{"formula": "Si diffusion along the coincidence interface of Cu(111) with β-Si3N4(0001)", "case": "matched at 9:1 surface cells, rotated by 0°, Si3N4 strained by -0.3% and -0.3%", "xc": "PBEsol", "remark": "the same calculation in r2SCAN missed its lab check; an idealized interface", "migration barrier of the pair of substitutional Si and a vacancy on Cu sites (along [-101]) [eV]": 1.32, "migration barrier of the pair of substitutional Si and a vacancy on Cu sites (along [1-21]) [eV]": 1.32}